Q: What does PBEsol give for monoclinic AuAgLa<sub>2</sub>Si<sub>2</sub> [C2/m, monoclinic] (remark: doubtful: the cell and its end members may not have kept one structure)?
A: The alloy formation enthalpy from the P63/mmc parent compounds LaAuSi and LaAgSi is 2.319 meV per atom.

Q: What does r²SCAN give for orthorhombic ordered Rb<sub>0.5</sub>Li<sub>0.5</sub>Br [Immm, orthorhombic]?
A: The formation energy from the elements is -2.0 eV per atom.